Calculations on Ir₇Ru (space group Fm3̄m) with LDA (VWN) yield a DOS near EF (about ±0.2 eV) of 0.985 states/eV per atom.
With PBEsol+SOC, we obtain for PrNiSi (space group P4/nmm) a DOS near EF (about ±0.2 eV) of 2.462 states/eV per atom, a largest local magnetic moment (spin contribution) of 1.923 μB and a maximum absolute m_orb over all atomic sites of 1.464 μB.
Calculations on Sn₃Mg (space group Pm3̄m) with PBEsol (remark: doubtful) yield a DOS near EF (about ±0.2 eV) of 0.525 states/eV per atom and a mean Fermi speed of 8.133 10⁵ m/s.
Calculations on HgAsP (space group C2) (-2.4% uniaxial strain along [010]) with PBEsol yield a DOS near EF (about ±0.2 eV) of 0.296 states/eV per atom and a uniaxial stress σ (positive in tension) of -2.841 GPa.
Calculations on ordered Sn₀.₃₇₅Ge₀.₂₅Si₀.₃₇₅ (space group P3m1) with MGGAC yield a DOS near EF (about ±0.2 eV) of 0.115 states/eV per atom.
Calculations on Ti6Cd2P (space group P-62m) with PBEsol yield a DOS near EF (about ±0.2 eV) of 1.433 states/eV per atom.
Calculations on PdPtCo₂ (space group P4/mmm) (-0.5% strain applied along the [001] axis) with PBEsol yield a DOS near EF (about ±0.2 eV) of 1.178 states/eV per atom, a spin polarization ratio near the Fermi energy of -70.70 %, a largest local magnetic moment (spin contribution) of 1.881 μB, an orbital moment m_orb of the most strongly magnetic element of 0.099 μB and a uniaxial stress σ (positive in tension) of -1.081 GPa.
Calculations on SnIn₂Cu₆Sb (space group P6̄m2) with BLYP yield a DOS near EF (about ±0.2 eV) of 0.326 states/eV per atom.